{"compound": "a-Ta2O5", "system": "reaction Ta-O + CH3OH → Ta-OCH3 + H-O of one molecule with one Ta-O bond, single typical site: bond length 2.03 Å, Ta under attack with 6 O neighbors, departing O with 3 Ta neighbors and angles to the bond of 130° and 135°", "method": "r2SCAN+rVV10", "remark": "this method missed its lab check on reaction energies; a learned potential made the glass; other bonds change too; the search is unsure in glasses with a metal; the attacked bond doesn't fully break", "energy change on reaction, starting from the free gas and the gas-free glass (negative when favoured) [eV]": 0.99}
{"compound": "the reaction Rh(acac)(cod)* → Rh(CH3C(O)CHC(CH2)O)(cod)* + H* on Rh(211) precovered with 5.6 Al per nm²", "system": "1.78 nm² cell, acac: acetylacetonate, cod: 1,5-cyclooctadiene", "method": "RPBE//rev-vdW-DF2", "transition-state level on the energy profile, with the gas-phase reactant as zero [eV]": 0.16}
{"compound": "SiH3N(CH3)2 adsorbed at Ni/Si-terminated NiSi(111) with 1.9 nm⁻² of pre-adsorbed Me-amd", "system": "1.54 nm² cell, Me-amd: N,N'-dimethylacetamidinate", "method": "rev-vdW-DF2", "remark": "the layer rearranges into a higher form than its reference, and a lower one may exist; an adsorbed state may be short-lived; the search may have missed a lower arrangement of the layer", "max. Si-H bond length (adsorbate) [Å]": 1.72}
{"compound": "one adsorbed Pd atom at a B-type step (triangular, {111}-like step face) on Pd(111)", "method": "transition-state theory on PBEsol", "remark": "the same calculation in r2SCAN+rVV10 missed its lab check on barriers; the program warned about an electronic state", "ledge-diffusion hop rate per path along the step bottom at 25 °C [s⁻¹]": 5100, "ledge-diffusion hop rate per path along the step bottom at 100 °C [s⁻¹]": 270000, "ledge-diffusion hop rate per path along the step bottom at 250 °C [s⁻¹]": 2.6e+07, "ledge-diffusion hop rate per path along the step bottom at 400 °C [s⁻¹]": 3.2e+08}
{"compound": "N on Si's site near the interface of pseudomorphic Si0.75Ge0.25 on Si(001)", "system": "Si0.75Ge0.25 side of interface 1, d = 0.3 Å, NN = 1 Ge + 3 Si", "method": "HSE", "remark": "one site in one model; this method missed its lab check", "U_eff = E(q+1) + E(q−1) − 2E(q) at q = 0 [eV]": 0.54}
{"compound": "hafnon (hafnium(IV) silicate)", "system": "substitutional scandium on the hafnium site, μ_tot(q = +1) = 2 μB, μ_tot(q = 0) = 1 μB", "method": "HISS", "remark": "the same atoms are lower as another defect; this method missed its lab check", "(0/+) defect level above the top of the valence band [eV]": 0.66, "(0/+) defect level below the bottom of the conduction band [eV]": 7.55}
{"compound": "amorphous indium gallium zinc oxide with an atomic ratio of In:Ga:Zn = 3:2:1", "system": "O atom (neighbours Zn at 1.91 Å (which has 4 O), In at 2.16 Å (5 O), In at 2.24 Å (6 O), In at 2.33 Å (6 O)), defect-free quenched configuration #2, spectral broadening 1 eV, measured ZnO peak used as the energy calibration standard", "method": "r2SCAN with half a core hole", "remark": "such values missed their lab check; a learned potential made the glass", "O K-edge XANES onset energy at σ = 0.25 Mb [eV]": 531.89, "center of mass of the O K-edge XAS spectrum between 528 and 548 eV [eV]": 538.44, "location of the 1st of 3 maxima in the O K-edge absorption cross-section [eV]": 533.9, "absorption peak position E_peak at the O K edge (peak 2 of 3) [eV]": 538.1, "E_peak (O K-edge absorption, peak 3 of 3) [eV]": 543.5}
{"compound": "monoclinic ZrO2", "space_group": "P21/c", "system": "C on Zr's site, neutral, C relaxed off the site, like an interstitial beside a vacancy", "method": "HSE", "carbon–oxygen separation (2 closest O atoms neighbouring C or its initial position) [Å]": 1.27, "C–O bond-stretching force constant k (2 closest O among the neighbours of C and of its original site) [eV/Å²]": 40.0}
{"compound": "NH adsorbed on the η2-phase CuAl (001) surface, Al/Cu-terminated, in the b < c < a cell setting", "system": "surface cell area 1.23 nm²", "method": "rev-vdW-DF2", "remark": "the surface itself rearranges; at best metastable in rev-vdW-DF2", "WF at 8.9 per nm² [eV]": 3.04, "average net Bader charge on each adsorbate at 8.9 nm^-2 [e]": -1.49}
{"compound": "amorphous In-Ga-Zn oxide (In:Ga:Zn = 2:3:1)", "system": "O atom (bonded to 4 In; 3.68 Å from the defect) at interstitial H (charge -1; as a hydroxyl; nearest metals In at 2.3 Å, Ga at 2.5 Å, Ga at 2.6 Å, Ga at 2.7 Å and Zn at 3.0 Å)", "method": "r²SCAN", "remark": "not checked against measurements; a learned potential made the glass; metals trap two of the electrons, and in HSE06 such forms are almost never as stable as charge +1; includes a lasting rearrangement of the glass; without the cell's charged background, about 0.2 eV higher per unit of positive charge; with the core hole its sign may differ", "ΔEB(O 1s, initial state) with respect to the pristine-film O average [eV]": 0.40, "initial-state O 1s core-level binding energy shift relative to the same atom in the defect-free structure [eV]": 0.04}
{"compound": "MoOF4* → MoOF3* + F* on Mo(110) already carrying 10.7 × 10¹⁴ CO/cm²", "system": "surface cell area 1.12 nm²", "method": "r2SCAN+rVV10//rev-vdW-DF2", "remark": "the same calculation in rev-vdW-DF2 missed its lab check on clean surfaces' barriers; a ligand has nearly left the adsorbed molecule", "activation barrier relative to the adsorbed reactant [eV]": 0.34}
{"compound": "amorphous Ga2O3", "system": "O atom (bonded to 4 Ga; 3.82 Å from the defect) at interstitial H (charge +1; as a hydroxyl; nearest metals Ga at 2.4 Å, Ga at 2.5 Å, Ga at 2.8 Å, Ga at 3.0 Å and Ga at 3.1 Å)", "method": "r²SCAN", "remark": "such values missed their lab check; a learned potential made the glass; includes a lasting rearrangement of the glass", "NQCC C_Q for ¹⁷O [MHz]": -3.63, "quadrupolar asymmetry parameter ηQ": 0.62}
{"compound": "hydroxylated α-cristobalite SiO2(101) with 4.9 single silanols per nm²", "system": "reaction O-SiHMe(OEt)* + O3 → O-SiH(OEt)(OOOMe)* (oxidant's insertion; following O-H* + SiHMe(OEt)2 → O-SiHMe(OEt)* + EtOH; the grafted Si is bonded to one O of the surface), 1.63 nm² surface cell", "method": "transition-state theory on r2SCAN+rVV10", "remark": "not checked against measurements; a lower path may exist; one determinant describes ozone poorly", "log10 of the rate constant in s⁻¹ from the adsorbed state at 300 °C": 4.7, "log10 of the rate constant in s⁻¹ from the adsorbed state at 400 °C": 5.7}
{"compound": "the reaction (CH3)3CNH2* → CH3C(CH2)(CH3)NH2* + H* on Ru(0001) precovered with 2.0 CH2CHCHCH2 per nm²", "system": "1.02 nm² cell", "method": "r2SCAN+rVV10//rev-vdW-DF2", "remark": "the same calculation in rev-vdW-DF2 missed its lab check on clean surfaces' barriers", "activation barrier relative to the adsorbed reactant [eV]": 0.69, "ΔETS relative to the clean surface (gas-phase reference for both) [eV]": 0.61}
{"compound": "gas-phase reaction AlMeCl2(NH2Me) → AlMeCl2 + MeNH2", "method": "a collision-limit estimate on ωB97M-V//PBE0-D3(BJ)", "remark": "not checked against measurements", "upper limit of log10 k∞ (k∞ in s⁻¹) at 200 °C": 2.3, "upper limit of log10 k∞ (k∞ in s⁻¹) at 300 °C": 5.1, "upper limit of log10 k∞ (k∞ in s⁻¹) at 400 °C": 7.1}
{"compound": "Ga-Zn-O in the amorphous phase (Ga:Zn at. ratio 1:1)", "system": "O atom (bonded to 4 Zn; 3.20 Å from the defect) at an O vacancy (charge 0; the missing O was bonded to 2 Ga and 1 Zn; nearest metals Ga at 1.6 Å, Zn at 1.7 Å, Ga at 2.8 Å, Zn at 3.0 Å and Ga at 3.2 Å)", "method": "HSE06 on r2SCAN geometries", "remark": "such values missed their lab check; a learned potential made the glass", "NQCC C_Q for ¹⁷O [MHz]": -3.96}
{"compound": "amorphous In-Ga-Zn oxide (In:Ga:Zn = 1:1:2)", "system": "O atom (bonded to 2 In, 1 Ga and 1 Zn; 2.95 Å from the defect) at an O vacancy holding one H (charge -1; as H on metal; the missing O was bonded to 1 In, 1 Ga and 2 Zn; nearest metals In at 1.7 Å, Zn at 2.1 Å, Zn at 2.2 Å, Ga at 2.6 Å and Ga at 3.5 Å)", "method": "HSE06 on r2SCAN geometries", "remark": "such values missed their lab check; a learned potential made the glass; metals trap two of the electrons, and in HSE06 such forms are almost never as stable as charge +1", "NQCC C_Q for ¹⁷O [MHz]": -4.21}
{"compound": "short-circuited Mo(110)/Hf0.5Zr0.5O2(001)/Mo(110) capacitor with a polar Pca2_1 film", "system": "8 cation planes thick, ordered alloy, bcc Mo strained to fit the film, abrupt single-domain model, polarization counted from cubic fluorite, with Mg in place of all the outermost cations and 1 O removed for each outermost cation at its top interface, polarized away from the top interface", "method": "r2SCAN+rVV10", "remark": "not checked against measurements; the film became distorted at an interface", "normalized out-of-plane polarization P/P_bulk in the middle of the film [%]": 80}
{"compound": "layered hexagonal (held flat) GaN with Zn on 16.7% of the cation sites and Ti on 16.7% of the cation sites", "system": "clamped to the wurtzite phase's (0001) plane at 0% biaxial strain, one quasi-random Ga32Zn8Ti8N48 cell", "method": "r2SCAN+rVV10", "effective coordination number of gallium": 3.1, "average first-shell bond length of Ga [Å]": 1.857, "effective coordination number of zinc": 3.1, "average first-shell bond length of Zn [Å]": 1.911, "effective coordination number of titanium": 3.7, "average first-shell bond length of Ti [Å]": 1.900}
{"compound": "(1-102) surface of α-Al2O3 with 4.1 HF per nm² adsorbed on the clean surface", "system": "1.22 nm² surface cell", "method": "r2SCAN+rVV10", "remark": "from a provisional projection", "bond-averaged F-Al ICOHP for added F atoms with Al coordination number 1 [eV]": -7.03, "ICOBI-derived mean bond order of F–Al bonds formed by added F having 1 Al in the first coordination shell": 0.53}
{"compound": "N dopant at the O site of amorphous Ga-Zn-O with cation ratio Ga:Zn = 2:1", "system": "at an O position whose bonds measured 1.80 and 1.84 Å to Ga and 2.13 Å to Zn before the defect was introduced", "method": "HSE06 (relaxed in HSE06)", "remark": "a learned potential made the glass; not checked against measurements, and a related check on crystals missed; the RPA puts such levels lower in energy; one site in one model", "(-/+) defect level below the bottom of the conduction band [eV]": 1.37}
{"compound": "In-Zn-O in the amorphous phase (In:Zn at. ratio 2:1)", "system": "O atom (bonded to 3 In; 3.89 Å from the defect) at an O vacancy holding one H (charge +1; as H on metal; the missing O was bonded to 3 In; nearest metals In at 2.0 Å, In at 2.3 Å, In at 3.4 Å, In at 3.6 Å and In at 3.8 Å)", "method": "HSE06 on r2SCAN geometries", "remark": "such values missed their lab check; a learned potential made the glass", "NQCC C_Q for ¹⁷O [MHz]": 3.42}
{"compound": "dissociation of adsorbed Co(CO)3(NO) into adsorbed Co(CO)2(NO) and CO on Si-terminated CoSi2(111) with 8.1 preadsorbed Cl atoms per nm²", "system": "surface cell area 1.12 nm²", "method": "optB88-vdW//rev-vdW-DF2", "remark": "the same calculation in rev-vdW-DF2 missed its lab check on clean surfaces' barriers; the surface itself rearranges", "activation barrier relative to the adsorbed reactant [eV]": 1.52, "transition-state level on the energy profile, with the gas-phase reactant as zero [eV]": 1.09}
{"compound": "zinc-blende gallium(III) antimonide", "space_group": "F-43m", "system": "substitutional oxygen on the antimony site, global-minimum configuration found for each charge state", "method": "r²SCAN", "remark": "not checked against measurements", "relaxation volume of the defect with charge +1, electron chemical potential at the VBM [Å3]": -21.8, "trace of the relaxation volume tensor for q = +1, EF at the CBM [Å3]": 0.8, "dΔE_f/dε for (001) in-plane biaxial strain (positive in tension), q = +1, εF = 0 at the VBM [meV/%]": 84, "rate of change of the formation energy with uniaxial-stress tensile strain along [110], q = +1, Fermi energy at the valence band edge, lowest value over orientations [meV/%]": -1, "maximum strain derivative of the defect formation energy over orientations, uniaxial tension along [110], charge state +1, Fermi level at the VBM [meV/%]": 82}
{"compound": "niobium monoarsenide", "space_group": "I4_1md", "system": "free-standing 0.68 nm thick (112) film, 6 atomic planes, different top and bottom terminations (top: Nb), ordered array of 3.2 F adatoms per nm² on the upper surface", "method": "PBEsol on rescaled r2SCAN geometries", "remark": "functionals differ widely on its moments", "density of states at the Fermi energy per conductor atom [states/(eV atom)]": 0.957}
{"compound": "amorphous In-Ga-Zn oxide (In:Ga:Zn = 3:1:1)", "system": "O atom (bonded to 1 In, 1 Ga and 1 Zn at 1.86 to 2.19 Å), defect-free, quenched sample 8", "method": "r2SCAN with semicore states", "remark": "such values missed their lab check; a learned potential made the glass", "NQCC C_Q for ¹⁷O [MHz]": 4.98}
{"compound": "HF2⁻-mediated Ga–N bond scission in the GaN model cluster Ga(NH2)2(NH3)-NHGa(NH2)2(NH3) in water", "system": "explicit solvation by 3 further H2O, 1 mol dm⁻³ etchant, mechanism in which the metal first coordinates the new ligand", "method": "LC-ωPBE-D3(BJ)/SMD//B3LYP-D4", "remark": "this method missed its lab check; includes the metal's uptake of water; the metal may hold too few waters; forms with a further bridge, which can be much lower, were left out", "ΔGRC relative to isolated reactants (T = 25 °C) [kJ/mol]": -109.7, "ΔG‡(TS1) vs. separated reactants (Ga–F formation, 25 °C) [kJ/mol]": -67.5, "Gibbs free energy of the intermediate (bond intact, new non-water ligand on the metal) relative to the separated reactants at 25 °C [kJ/mol]": -85.0, "Gibbs energy of the Ga–N cleavage transition state (TS2) at 25 °C measured from the reactants at infinite separation [kJ/mol]": -53.7, "ΔG of the product complex vs. separated reactants (25 °C) [kJ/mol]": -94.4}
{"compound": "isolated slab of 6 cation layers cleaved from bulk rutile TiO2 (P42/mnm) along the (110) plane", "system": "2×1 cell with bare faces: 2 Y substituted for Ti, 1 V_O, 38 Å² cell, dopant layer = 2nd cation layer from the surface", "method": "r2SCAN+rVV10", "remark": "not checked against measurements", "mean change on doping in the bond vectors of cation layer 1, counted from the face near the dopants [Å]": 0.19, "mean change on doping in the bond vectors of cation layer 2, counted from the face near the dopants [Å]": 1.07, "mean change on doping in the bond vectors of cation layer 3, counted from the face near the dopants [Å]": 0.22, "mean change on doping in the bond vectors of cation layer 4, counted from the face near the dopants [Å]": 0.07, "mean change on doping in the bond vectors of cation layer 5, counted from the face near the dopants [Å]": 0.01, "mean change on doping in the bond vectors of cation layer 6, counted from the face near the dopants [Å]": 0.01}
{"compound": "one argon atom introduced into the amorphous Ta36Si14N50 structure", "system": "in one cell, at the highest saddle of the easiest endless path, with nearby atoms N 2.45, N 2.46, Ta 2.52, N 2.54, N 2.56, Ta 2.58, Ta 2.64, Ta 3.09 Å away, without zero-point energy", "method": "RPBE on rescaled r2SCAN geometries", "remark": "not checked against measurements; the glass itself settled at a site, which makes this unsure; the chain of hops may not join up in DFT; for H in metallic glasses such barriers are mostly above the measured ones; a learned potential made the glass", "diffusion activation energy ED [eV]": 4.74}
{"compound": "gaseous Hf(OMe)4(CO)", "system": "name: carbonyltetramethoxohafnium", "method": "binary-encounter-Bethe (BEB) theory on G0W0 levels//ωB97X-D3(BJ)", "remark": "not checked against measurements", "maximum of the total ionization cross section σ_ion(E) for electron collisions [Å²]": 27.3, "electron kinetic energy at the ionisation cross-section peak (E_peak) [eV]": 82}
{"compound": "(110) face of bare tantalum", "system": "ordered monolayer of the carboxylic acid C12H24O2 (R-COOH → RCOO* + ½ H2, R = undecyl), 3.72 molecules/nm², 2 per cell", "method": "BEEF-vdW on rev-vdW-DF2 geometries", "remark": "this kind of calculation missed its lab check; such changes were mostly too negative; a carboxylate has bent over, and binds through its carbon too", "work function shift relative to the uncoated surface [eV]": -1.18}
{"compound": "amorphous HfF4", "system": "ligand transfer F* + HCOOH → HCOO* + HF, which hands HCOO to a top Hf atom (originally bonded to 6 F), 1.39 nm² cell", "method": "transition-state theory on r2SCAN+rVV10", "remark": "this method missed its lab check on barriers; a lower path may exist; one site of one small amorphous model", "log10 of the rate constant (s⁻¹) from the adsorbed state at 150 °C": -8.3, "log10 of the rate constant (s⁻¹) from the adsorbed state at 250 °C": -4.2, "log10 of the rate constant (s⁻¹) from the adsorbed state at 350 °C": -1.4}